{"formula": "β-Ga2O3", "case": "H interstitial defect neighboring an O interstitial (H_i–O_i), total spin moment of 1 μB in the +2 charge state and 0 μB in the +1 charge state", "xc": "HISS + one-dimensional multiphonon theory with HSE06 coupling", "remark": "the pair isn't bound at some charges; the host also self-traps holes; other routes probably dominate; the repulsion is overstated; such values missed their lab check badly, and real capture can be far faster", "hole-capture cross section of the +1 charge state at 300 K, direct multiphonon process [cm²]": 4.7e-22}
{"formula": "tetragonal SrTiO3", "case": "Rh-on-Ti substitution (RhTi), total spin moment of 3 μB in the +2 charge state and 2 μB in the +1 charge state", "xc": "r2SCAN + one-dimensional multiphonon theory with HSE06 coupling", "remark": "the carrier changes its orbital on the way; depends on the cell's size; may include a distortion of the host itself; such values missed their lab check badly, and real capture can be far faster", "hole-capture cross section of the +1 charge state at 300 K, direct multiphonon process [cm²]": 3.5e-16}